Calculated properties

| compound | symmetry | theory | result |
|---|---|---|---|
| C₂H₆Cl₄STe | P2₁/c | hybrid DFT (HSE06) | theoretical E_g 3.23 eV |
| Ca(HSeO₄)₂·H₂O | P2₁/c | r2SCAN+rVV10 | hydrogen 1s occupation number per atom 0.4; occupied H 1s band centre relative to the VBM -6.52 eV; selenium 4p occupation number per atom 1.4; occupied Se 4p band centre relative to the VBM -5.32 eV; oxygen 2p occupation number per atom 4.9; occupied O 2p band centre relative to the VBM -2.39 eV |